Computed values

Calculations on the reaction O-[C5H13O2Si]* + Mo(NtBu)2(NMe2)2 → O-Mo(NtBu)2(NMe2)* + [C5H13O2Si]NMe2 (Mo(NtBu)2(NMe2)2 = bis(tert-butylimido)bis(dimethylamido)molybdenum) at a full inhibitor layer of trimethoxy(propyl)silane (bound by Si(nPr)(OMe)3 + H* → SiC5H13O2* + CH4O; 2.8 per nm²) on amorphous SiO2 with 4.1 OH per 100 Å² of surface (cell footprint 1.45 nm², gas pressure set to 10 Pa) with transition-state theory on r2SCAN+rVV10 (remark: not checked against measurements; from a constrained structure, not a true saddle; one patch of a glass that a learned potential made; the slab has a lower form; with estimated vibrations) yield a kB T² d ln k/dT for the reaction from the adsorbed state at 250 °C of 4.75 eV, a base-10 logarithm of the Arrhenius A factor for reaction from the adsorbed precursor state in s⁻¹ at 250 °C of 7.8, a log10(k/s⁻¹) from the adsorbed state at 250 °C of -37.9 and a log10 of the reaction probability per impingement at T = 250 °C of -50.8.

With transition-state theory on r2SCAN+rVV10, we obtain for the reaction C6H6N* + H2 → aniline + H* at a full inhibitor layer of aniline (bound by aniline → C6H6N* + ½ H2; 1.9 per nm²) on clean Ru(0001) surface (cell footprint 1.57 nm², gas pressure set to 10 Pa) (remark: this method missed its lab check on layers' densities and losses) a kB T² d ln k/dT for the reaction from the adsorbed state at 250 °C of 0.34 eV, a base-10 logarithm of the Arrhenius A factor for reaction from the adsorbed precursor state in s⁻¹ at 250 °C of 12.5, a log10(k/s⁻¹) from the adsorbed state at 250 °C of 9.3, a log10 of the back-reaction rate constant in s⁻¹ at 250 °C of 6.4, an Arrhenius desorption energy E_des of the gaseous product, T = 250 °C of 2.80 eV and a log10 of the pre-exponential factor for product desorption in s⁻¹ at 250 °C of 19.0.

Calculations on the reaction N-H* + Si(nPr)Cl3 → N-Si(nPr)Cl2* + HCl (Si(nPr)Cl3 = trichloro(propyl)silane) on amorphous Si3N4 with 4.3 NH2 and 4.3 NH per nm² (1.16 nm² cell, gas at 10 Pa) with transition-state theory on r2SCAN+rVV10 (remark: this method missed its lab check on sticking probabilities; its edge-sharing tetrahedra may be unusually reactive; one patch of a glass that a learned potential made; the slab has a lower form) yield a kB T² d ln k/dT for the reaction from the adsorbed state at 250 °C of 0.55 eV, a base-10 logarithm of the Arrhenius A factor for reaction from the adsorbed precursor state in s⁻¹ at 250 °C of 10.5, a log10(k/s⁻¹) from the adsorbed state at 250 °C of 5.2, a log10 of the back-reaction rate constant in s⁻¹ at 250 °C of 8.5 and a log10 of the reaction probability per impingement at T = 250 °C of -6.8.

Calculations on the reaction HfCp(NMe2)3 → C11H22HfN3* + H* (by C-H scission; HfCp(NMe2)3 = (cyclopentadienyl)tris(dimethylamido)hafnium) at a full inhibitor layer of 2,2,6,6-tetramethyl-3,5-heptanedione (enol) (bound by Hthd → C11H19O2* + ½ H2; 1.3 per nm²), less one molecule per cell, on clean W(110) surface (cell footprint 1.48 nm², gas pressure set to 10 Pa) with transition-state theory on r2SCAN+rVV10 (remark: not checked against measurements; with estimated vibrations) yield a kB T² d ln k/dT for the reaction from the adsorbed state at 250 °C of 0.46 eV, a base-10 logarithm of the Arrhenius A factor for reaction from the adsorbed precursor state in s⁻¹ at 250 °C of 13.1, a log10(k/s⁻¹) from the adsorbed state at 250 °C of 8.7, a log10 of the back-reaction rate constant in s⁻¹ at 250 °C of -0.2 and a log10 of the reaction probability per impingement at T = 250 °C of 0.0.

With transition-state theory on r2SCAN+rVV10, we obtain for the reaction F* + SiMe3(NMe2) → NMe2* + SiMe3F (SiMe3(NMe2) = (dimethylamino)trimethylsilane) on TiN(111), with a full layer of F in the places of the next N (0.93 nm² cell, gas at 10 Pa) (remark: this method missed its lab check on sticking probabilities; a higher saddle may lie on the way; a structure isn't fully relaxed) a kB T² d ln k/dT for the reaction from the adsorbed state at 250 °C of 2.83 eV, a base-10 logarithm of the Arrhenius A factor for reaction from the adsorbed precursor state in s⁻¹ at 250 °C of 8.8, a log10(k/s⁻¹) from the adsorbed state at 250 °C of -18.4 and a log10 of the reaction probability per impingement at T = 250 °C of -31.3.

Calculations on the reaction [C6H6N]* + SiH2I2 → I* + [C6H6N]SiH2I at a full inhibitor layer of aniline (bound by aniline → C6H6N* + ½ H2; 5.4 per nm²), less one molecule per cell, on clean Cu(111) surface (cell footprint 1.48 nm², gas pressure set to 10 Pa) with transition-state theory on r2SCAN+rVV10 (remark: not checked against measurements; from a constrained structure, not a true saddle; the top may be a constrained point on the way into the layer; with estimated vibrations) yield a kB T² d ln k/dT for the reaction from the adsorbed state at 400 °C of 0.82 eV, a base-10 logarithm of the Arrhenius A factor for reaction from the adsorbed precursor state in s⁻¹ at 400 °C of 14.2, a log10(k/s⁻¹) from the adsorbed state at 400 °C of 8.0, a log10 of the back-reaction rate constant in s⁻¹ at 400 °C of -6.2 and a log10 of the reaction probability per impingement at T = 400 °C of -7.2.

With transition-state theory on optB88-vdW//r2SCAN+rVV10, we obtain for the reaction O-H* + HfCp(NMe2)3 → O-Hf(C5H5)(NMe2)2* + HNMe2 (HfCp(NMe2)3 = (cyclopentadienyl)tris(dimethylamido)hafnium) at a full inhibitor layer of 2,2,6,6-tetramethyl-3,5-heptanedione (enol) (bound by Hthd + OH* → C11H19O2* + H2O; 1.7 per nm²) on amorphous HfO2 with 6.7 OH per 100 Å² of surface (cell footprint 1.19 nm², gas pressure set to 10 Pa) (remark: not checked against measurements; from a constrained structure, not a true saddle; one patch of a glass that a learned potential made; with estimated vibrations) a kB T² d ln k/dT for the reaction from the adsorbed state at 250 °C of 4.41 eV, a log10(k/s⁻¹) from the adsorbed state at 250 °C of -34.4 and a log10 of the reaction probability per impingement at T = 250 °C of -44.9.

Calculations on the reaction O-H* + SiH3Me → O-SiH2Me* + H2 (SiH3Me = methylsilane) on amorphous Al2O3 with 7.2 OH per 100 Å² of surface (cell footprint 1.11 nm², gas pressure set to 10 Pa) with transition-state theory on optB88-vdW//r2SCAN+rVV10 (remark: r2SCAN+rVV10 missed its lab check on sticking probabilities; a higher saddle may lie on the way; includes a surface proton's move; one patch of a glass that a learned potential made; other bonds change too; the slab has a lower form) yield a kB T² d ln k/dT for the reaction from the adsorbed state at 250 °C of 0.74 eV and a log10(k/s⁻¹) from the adsorbed state at 250 °C of 3.3.